Simulation summary

crystal  space group  functional  formation energy per atom [eV/atom]
BaLaGaO4  P212121  r2SCAN  -2.99
tetragonal Al4CON2  I-42m, no. 121  r2SCAN  -1.50
Mn3Ga2O8  C2/m  r2SCAN+U  -2.02
trigonal ZrU2K3O9  P3m1, no. 156  r2SCAN+U  -3.14
ThCr2Si2-type Cu2BaS2  -  r2SCAN  -1.11
EuMoO4  I41/a  r2SCAN  -2.77
cubic FeMoSi  F-43m, no. 216  r2SCAN  -0.22
rhombohedral ScBi3O6  R-3, no. 148  r2SCAN  -1.87